Calculated properties

| Formula | Space group | Method | Volume per atom [Å³ per atom] |
|---|---|---|---|
| Au₃CaZn₃ | #176 | DFT (PBEsol) | 17.8 |
| BCo₂GeY | #107 | DFT (PBEsol) | 13.1 |